ThNI in P4/nmm, for T = 300 K / r2SCAN+rVV10 / lattice thermal conductivity: 8.8 W/(m K) / isotopically pure lattice thermal conductivity: 8.8 W/(m K) / lattice thermal conductivity in 100 nm grains: 6.1 W/(m K) / lattice thermal diffusivity: 6.3 mm²/s / isochoric heat capacity: 1.39 MJ/(m³ K) / heat capacity weighted anharmonic linewidth percent of frequency: 0.80
YWB4 in Pbam / r2SCAN with spin–orbit coupling (remark: The undoped crystal's own electrons and holes change the coefficient by 10 μV/K or more up to 10¹⁸ per cm³ at 300 K, up to 10¹⁹ at 600 K and up to 10²⁰ at 900 K, and the second set's often at heavier doping and lower temperature too. Those values, of which some even have their sign reversed, hang on the gap, and on giving electrons and holes the same relaxation time. r2SCAN usually makes a gap too narrow. HSE06 gives these bands a gap of 0.44 eV) / undoped Seebeck coefficient with scattering by density of states (300 K): 238 μV/K / undoped Seebeck coefficient with scattering by density of states (600 K): 112 μV/K / undoped Seebeck coefficient with scattering by density of states (900 K): 30 μV/K
CaPd2Si2 in I4/mmm / r2SCAN meta-GGA / resistivity at 300 K (a): 20 μΩ cm / resistivity at 300 K (c): 15 μΩ cm
ordered Cs0.5Li0.5NH2 in P6_222 / r2SCAN meta-GGA / refractive indices for light polarised (across c): 1.678 / refractive indices for light polarised (along c): 1.737
CaTi(SO4)3 in R3c, hole carriers / r2SCAN with spin–orbit coupling (remark: The holes are so heavy that they may hop rather than move in bands, which the calculation assumes) / highest power factor over relaxation time (300 K): 6.5 ×10¹⁰ W/(m K² s) / highest power factor over relaxation time (600 K): 5.3 ×10¹⁰ W/(m K² s) / highest power factor over relaxation time (900 K): 4.8 ×10¹⁰ W/(m K² s)
ordered SrTe0.5Se0.5 in R-3m / r2SCAN+rVV10 / calculated least direct gap with spin-orbit coupling: 2.64 eV
AgIr(SO4)2 in C2/m / r2SCAN meta-GGA (remark: has imaginary modes) / static dielectric constant: 7.2
Ba5Ir2O10 in C222_1 / PBEsol+U / strongest infrared line: 645 cm-1 / strongest infrared line's intensity: 2455 km/mol / total infrared intensity: 13769 km/mol / highest polar longitudinal frequency: 701 cm-1